Calculated properties

[PBEsol ΔSCF on r2SCAN+rVV10 geometries] aminated monoclinic HfO2(001), with 3.8 bridging NH2 and 3.8 bridging OH per nm², surface Hf atom (bonded to 6 O, and to O of the adsorbate; 1.6 Å below the adsorbate-free surface's top heavy atom) beside reacted HCOOH (split into CHO2 (on Hf) and H (on N)), coverage 0.95 per nm² (remark: its lab check passed, but had no case like this; the surface is metastable, as it has a lower form; its calibration, in a metal, may not carry over; other products may be lower; less sure for a transition metal in a compound): Hf 4f7/2 binding energy (referenced to the vacuum level of the adsorbate-free surface, calibrated to one measured line) = 20.51 eV